Task: estimate the DFT (LDA) result for K2Pb2PSb [P3m1] (remark: doubtful: it includes the strain energy of another functional's geometry).
Answer: formation energy -0.28 eV per atom

Q: What does rev-vdW-DF2 give for Mn2P2As3BrCl2 [Cm]?
A: The formation energy is -0.28 eV per atom.